Calculated properties

| Formula | Space group | Functional | Result |
|---|---|---|---|
| Bi1 Se2 Tl1 | #166 | DFT-PBE | density 7.18 g/cm³; energy above competing phases 75 meV/atom; cohesive energy 2.82 eV/atom |
| CeCo5P3 | Cmcm | DFT-PBE | density 7.55 g/cm³; cohesive energy 5.24 eV/atom; states at Fermi level 0.60 per eV per atom |